According to HSE06 on r2SCAN geometries, O substituting for As at the Ga-core vacancy-type Frank partial dislocation in gallium monoarsenide [F$\bar{4}$3m, no. 216] (Burgers vector b = 1/3⟨111⟩, dislocation line ∥ ⟨110⟩, stacking fault plane (111), most stable core found, defect spacing along the line 16.0 Å) (remark: the same calculation in r2SCAN missed its lab check in Si; includes the potential of a charged line, which depends on the cell) has a binding energy to the dislocation (positive if they attract, charge +1) of 0.95 eV and a binding energy to the dislocation (positive if they attract, charge -1) of 1.50 eV. According to HSE06, a vacant oxygen site near the boundary between amorphous SiO$_{2}$ and the ($\bar{2}$01) face of β-phase Ga$_{2}$O$_{3}$ (2.9 Å into the β-Ga2O3 from interface 1, total charge +2, reaction: H in the O vacancy + H on a nearby anion → the vacancy + H2) (remark: one path at one site in one model; not checked against measurements) has a forward barrier of 0.63 eV, a reverse barrier of 0.36 eV and a reaction energy (final less initial state) of 0.27 eV. At the r2SCAN+rVV10 level, the etch step H2O2(g) → H2O (near the surface, with no covalent bond to it) + O (on a further Ge and its neighbour Ge), with the surface's Ge-Ge and Ge-Ge parted (the first reaction of H2O2 near the Ge-Ge back bond of (*Ge)(*Si)(*SiH)GeH) on (100)-oriented Si$_{0.5}$Ge$_{0.5}$ with a 2×1 surface whose dimer atoms each carry one H (near the site: one Ge that starts bonded to Si at 2.38, Ge at 2.44, Ge at 2.44 and Ge at 2.46 Å, 1.22 nm² cell) (remark: one random arrangement of the alloy) shows a zero-point correction to the activation barrier (from the adsorbed state) of -0.08 eV, a zero-point correction to the transition-state energy (relative to the separated reactants) of -0.07 eV, a zero-point correction to the adsorption energy before reaction of 0.01 eV and a zero-point correction to the reaction energy (from the separated reactants to the product) of -0.02 eV. According to TASK on r2SCAN geometries, substitutionally Hf-doped MgZnO$_{2}$ (Pmc21, 6.25% of Mg sites, 1.3×10²¹ cm⁻³) (long-range-ordered alloy, regularly spaced neutral dopants, constrained to the pristine r2SCAN cell, no SO coupling) (remark: not checked against measurements) has a number of free electrons per dopant of 2. According to ωB97M-V/SMD//B3LYP-D4, the third intermediate in the aqueous oxidation of the Si-H bond of SiF3-H by H2O2 with F⁻ (3 further explicit waters, etchant at 1 mol/L, its parts already together, multistep oxidation; at this point: adduct) has a Si-H Wiberg bond order (bond to the leaving group) of 0.83, an intrinsic atomic orbital charge on the central Si of 1.75 e, an intrinsic atomic orbital charge on the leaving H of -0.25 e and a Si-O Wiberg bond order (new bond) of 0.63. At the binary-encounter-Bethe (BEB) theory on G0W0 levels//ωB97X-D3(BJ) level, gaseous SeS (name: selenium monosulfide) (remark: not checked against measurements) shows a total electron-impact ionization cross section at 10 eV of 0.153 Å², a total electron-impact ionization cross section at 12 eV of 0.719 Å², a total electron-impact ionization cross section at 15 eV of 2.15 Å², a total electron-impact ionization cross section at 20 eV of 4.19 Å², a total electron-impact ionization cross section at 30 eV of 6.65 Å² and a total electron-impact ionization cross section at 50 eV of 8.11 Å². At the DD-PBE0 on HSE06 geometries level, a substitutional silver dopant (AgC) in diamond (carbon) (charge -2, spin 1/2, about Cs symmetry, nucleus: C with 3 C at 1.48 to 1.49 Å and 1 Ag at 1.91 Å, with the most spin) shows an isotropic ¹³C hyperfine coupling a of 61.4 MHz, an axial ¹³C hyperfine coupling b (A∥ = a + 2b) of 43.2 MHz and a net spin on the atom (in its Voronoi cell) of 0.343 electrons. At the r2SCAN+rVV10 level, an O atom (bonded to O, and to N of the surface) of intact adsorbed O3 on aminated monoclinic HfO$_{2}$(001) (bridging NH$_{2}$: 3.8 nm⁻², bridging OH: 3.8 nm⁻²) (surface concentration Γ = 0.95 nm⁻²) (remark: the surface is metastable, as it has a lower form; at best metastable, as a reacted form is lower; a bond of the surface opens) shows a bond length O-O of 1.44 Å, a bond length O-N (to the surface) of 1.44 Å and a height above the adsorbate-free surface's top heavy atom of 1.8 Å. At the TASK level, interstitial H near the interface of SiO2 on relaxed Si0.25Ge0.75(001) (distance to interface 2 = 2.8 Å, in a-SiO$_{2}$, CN(Ge) = 1 at q = +1, CN(H) = 1 at q = -1) (remark: one site in one model; the defect moves or rebonds away from this site; the same calculation in HSE06 missed its lab check) shows a transition level above valence band of Si0.25Ge0.75 (0/-1) of 0.23 eV. According to rev-vdW-DF2//r2SCAN+rVV10, the reaction MgCl2(NMe3)* + 2 H* (on O) → Mg vacancy holding 2 H + MgCl2(NMe3)(g) at a top Mg atom (originally bonded to 5 O) on bare MgO(100) (1.41 nm² cell) (remark: not checked against measurements; a state may be metastable) has a desorption energy of the etch product of 2.42 eV. At the r2SCAN+rVV10 level, the reaction Si-N + HBr → Si-Br + H-N of one molecule with one Si-N bond in amorphous silicon nitride with excess silicon and 13 at.% incorporated H (SiN:H, simulated as Si$_{52}$N$_{56}$H$_{16}$) (single site chosen for low TS energy: bond length 1.78 Å, attacked Si bound to 3 N and 1 Si, leaving N bound to 3 Si, Si–N–Si angles of 103° and 113° to the reacting bond) (remark: barely checked against measurements; the glass is a bond-switching model; probably about 0.2 eV too low, to judge by coupled cluster on molecules; next to no barrier is left with zero-point energy; the attacked bond doesn't fully break) shows an activation barrier (from the molecule's lowest state beside the bond) of 0.06 eV. At the PBEsol ΔSCF on r2SCAN+rVV10 geometries level, a C atom (bonded to 3 H and C; one of 6 alike) of intact adsorbed SiH2(NHtBu)2 on pristine copper (111) substrate (surface concentration Γ = 0.67 nm⁻²) (remark: not checked against measurements; the hole is probably overscreened in this small cell; a charge-transfer final state, so the main line may lie higher) shows a core-level C 1s binding-energy shift (relative to C bonded to 3 H and C in gaseous SiH2(NHtBu)2, after adding the adsorbate-free surface's work function) of 0.13 eV. At the r2SCAN with semicore states level, a Ga atom (bonded to 4 O at 1.80 to 1.91 Å) in a-InGaZnO (In:Ga:Zn = 1:1:2) (defect-free quenched configuration #7) (remark: such values missed their lab check; a learned potential made the glass; the sign means little, as η is near 1) shows a quadrupole coupling C_Q of ⁷¹Ga of -20.5 MHz. At the rev-vdW-DF2 level, outward diffusion of C at the stepped Ru(10-15) surface (1.0 C atoms/nm², from its most stable site up to 2.15 Å deep to that on the surface) (remark: not checked against measurements; a lower route may have been missed; not the effective barrier, as the route passes a lower minimum that would trap the atom) shows an energy of the saddle point relative to the starting site (without zero-point energy) of 0.10 eV. At the r2SCAN+rVV10 level, the band of the O-H stretch of weakly hydrogen-bonded OH bonded to Si (the higher in wavenumber of 2 such; one mode per cell) at the reacting site after the step O-SiMe3* + BCl3 → O-BCl2* + SiMe3Cl (earlier: SiMe3(NMe2) binds at O-H and loses NMe2 as HNMe2) on α-cristobalite SiO2(101) with 4.9 single silanols per nm² (1.6 nm² cell) (remark: such values missed their lab check in r2SCAN+rVV10; the product may have lower forms; rough for a hydrogen-bonded group) shows an anharmonic wavenumber (Morse estimate) of 3633 cm-1. At the r2SCAN level, a missing selenium atom (VSe) in zinc monoselenide (total magnetic moment 0 μB for q = +2 and 1 μB for q = +1) (remark: one charge is never the lowest (negative U); one vibration describes it poorly; such barriers missed their lab check, and real ones can be far lower) shows a classical capture barrier from the configuration-coordinate curves (hole capture at charge +1) of 0.06 eV. According to r2SCAN+rVV10//rev-vdW-DF2, the reaction Ni(EtCp)* + H* → Ni* + EtCpH* on Al-terminated Ni2Al3(10-11) (EtCpH: 1-ethylcyclopentadiene) (remark: the same calculation in rev-vdW-DF2 missed its lab check; the surface itself rearranges; the saddle is only one stage's, and another may be higher; DFT didn't follow the whole path) has an activation barrier from the separately adsorbed reactants of 3.02 eV. At the HSE06 at r2SCAN's lattice level, substitutional titanium on the hafnium site neighboring substitutional carbon on the oxygen site (TiHf–CO) in hafnium zirconate [Pc, no. 7] (polar orthorhombic phase, Hf and Zr in alternate (001) planes, charge -2, at a 4-fold site of O, C1 symmetry, local vibrational mode: the only one, mainly a stretch of Ti-C) (remark: its lab check passed, but had no case like this) shows a harmonic wavenumber of 898 cm-1. At the transition-state theory on PBEsol level, an Au monomer at a close-packed step on Ta(110) (remark: the same calculation in r2SCAN+rVV10 missed its lab check on barriers) shows a rate per path of hopping along the step's foot (25 °C) of 61000 s⁻¹, a rate per path of hopping along the step's foot (100 °C) of 1.9e+06 s⁻¹, a rate per path of hopping along the step's foot (250 °C) of 9.2e+07 s⁻¹ and a rate per path of hopping along the step's foot (400 °C) of 7.9e+08 s⁻¹. According to r2SCAN, ruthenium monosilicide [Pm$\bar{3}$m, no. 221] (under (123)[11$\bar{1}$] shear, all other stress components relaxed) (remark: past the first instability in r2SCAN) has a lowest phonon frequency (over a small supercell's wavevectors without the translations, negative if imaginary, at 14% shear strain) of -2.52 THz and a lowest phonon frequency (over a small supercell's wavevectors without the translations, negative if imaginary, at 21% shear strain) of -4.16 THz. According to PBEsol, P at the coincidence interface of Mo(110) with N-terminated WC-type TaN(0001) (one solute atom per 1.05 nm², matched at 15:14 surface cells, rotated by 0.4°, TaN strained by 1.4% and -0.7%) (remark: not checked against measurements; an idealized interface, with no sites tried inside the TaN) has a segregation energy from a substitutional site in bulk Mo (negative if bound) (most stable site) of -0.53 eV. At the PBEsol + defect scattering theory level, a missing aluminum atom neighboring a carbon interstitial (v$_{Al}$–C$_{i}$) in zirconium trialuminide [I4/mmm, no. 139] (vacancy on the 4d Al site, in a hole beside the vacant site, D023 structure) (remark: not checked against measurements) shows a residual resistivity in the dilute limit (averaged over directions) of 25.3 μΩ cm per at.%. At the r2SCAN+rVV10 level, the band of the C-C stretch of CH3 bonded to C (one mode per cell) at the reacting site before the step O-H* + O-ZnEt* → (O)2Zn* + C2H6 (earlier: ZnEt2 binds at O-H and loses Et as C2H6) on amorphous InGaZnO$_{4}$ surface carrying 6.9 × 10¹⁴ OH/cm² (supercell cross-section 1.2 nm²) (remark: not checked against measurements; one small patch, and a learned potential made the glass) shows an infrared intensity (per cell, field normal to the surface) of 0.0 km/mol. According to RPBE on r2SCAN+rVV10 geometries, a short-circuited Ru(0001)/HfO$_{2}$(111)/Ru(0001) capacitor with a polar Pca2_1 film (6 cation planes thick, hcp Ru strained to fit the film, abrupt single-domain model, polarization counted from cubic fluorite, with 1 O removed for each outermost cation at its top interface) (remark: not checked against measurements; such voltages were far off in lab checks, mostly with the wrong sign) has a built-in voltage (top electron barrier minus bottom, at zero displacement field) of -0.36 V. According to PBEsol with a finer k-mesh on r2SCAN+rVV10 geometries, a shorted capacitor of wurtzite Al0.67Sc0.33N (0001) between W(110) electrodes (8 cation planes thick, ordered alloy with zigzag chains of the rarer cation, bcc W strained to fit the film, abrupt single-domain model, with 1/3 N added for each outermost cation at its top interface, polarized away from the top interface) (remark: the same calculation in HSE06 missed its lab check) has an electron barrier (interface that the polarization points away from) of 0.96 eV, an electron barrier (interface that the polarization points toward) of 1.20 eV, a hole barrier (interface that the polarization points away from) of 1.88 eV and a hole barrier (interface that the polarization points toward) of 1.63 eV. According to LAK on r2SCAN geometries, an O atom (bonded to 1 Ga and 3 Zn; 2.91 Å from the defect) (the lower in coupling of 2 such) at interstitial H (charge -1; as a hydroxyl; nearest metals Ga at 2.2 Å, Ga at 2.5 Å, Zn at 2.6 Å, Zn at 2.6 Å and Zn at 2.9 Å) in amorphous GaZnO_x (Ga/Zn = 1/5) (remark: such values missed their lab check; a learned potential made the glass; it may ionize in a larger cell; metals trap two of the electrons, and in HSE06 such forms are almost never as stable as charge +1) has a quadrupole coupling C_Q of ¹⁷O of -3.55 MHz. At the r2SCAN ΔSCF level, Sc on Al's site next to a vacancy of Al in wurtzite AlN [P63mc] (charge -3, atom: Sc with 5 N at 1.94 to 2.65 Å, part of the defect) (remark: such values missed their lab check, which had only other elements) shows a core-level Sc 2p binding-energy shift (relative to Sc on Al's site at charge 0) of -1.64 eV, an initial-state part of the Sc 2p shift (relative to Sc on Al's site at charge 0) of -1.55 eV and a final-state (screening) part of the Sc 2p shift (relative to Sc on Al's site at charge 0) of -0.09 eV. According to LDA, wurtzite GaN with Ca on 16.7% of the cation sites and Ti on 16.7% of the cation sites ((0001) film at 0% biaxial strain, one quasi-random Ga32Ca8Ti8N48 cell, lowest unconstrained path found for polarization reversal in 48 formula units) (remark: not checked against measurements) has a switching barrier of 71.2 meV per formula unit. At the r2SCAN level, substitutional germanium on the gallium site neighboring substitutional iron on the gallium site (GeGa–FeGa) in gallium mononitride (most stable geometry for each charge state) (remark: its two charges lie on unlike sites or axes; not checked against measurements) shows a transition level above valence band (+1/0) of 1.96 eV, a pressure coefficient of the transition level's height above the valence band (+1/0) of 9 meV/GPa and a pressure coefficient of the transition level's depth below the conduction band (+1/0) of 27 meV/GPa. According to RPBE, Si transport along the coincidence interface of Ru(0001) with TiN(111), Ti-terminated (16:13 coincidence cell, rotation angle 13.9°, TiN strained by 0.3% and 0.3%) (remark: the same calculation in r2SCAN missed its lab check; an idealized interface) has a migration barrier of the pair of substitutional Si and a vacancy on Ru sites (along [2-1-10]) of 1.92 eV and a migration barrier of the pair of substitutional Si and a vacancy on Ru sites (along [01-10]) of 1.92 eV. According to PBEsol on r2SCAN+rVV10 geometries, a short-circuited Mo(110)/Hf$_{0.5}$Zr$_{0.5}$O$_{2}$(001)/Mo(110) capacitor with a polar Pca2_1 film (8 cation planes thick, ordered alloy, bcc Mo strained to fit the film, single domain, polarization counted from cubic fluorite, with In in place of all the outermost cations and 1/2 O removed for each outermost cation at its top interface, polarized toward the top interface) (remark: not checked against measurements; an interface reacted) has a shift of the top interface's electron barrier from the stoichiometric interface's of 0.76 eV. At the HISS + transition-state theory with a kT/h prefactor level, Ge dangling-bond defect of the Ge_2O≡Ge type near the interface of Al$_{2}$O$_{3}$ on Ge(001) (0.3 Å into the Ge from interface 2, the lower (001) face of Ge against Al2O3, total charge 0, reaction: Ge-H + H′2 → Ge-H′ + HH′) (remark: one path at one site in one model; more than one step, with one saddle converged; not checked against measurements) shows a log10 of the zero-point-corrected forward rate per second (at 125 °C) of -12.5, a log10 of the zero-point-corrected forward rate per second (at 400 °C) of -1.9, a log10 of the zero-point-corrected reverse rate per second (at 125 °C) of -12.5 and a log10 of the zero-point-corrected reverse rate per second (at 400 °C) of -1.9.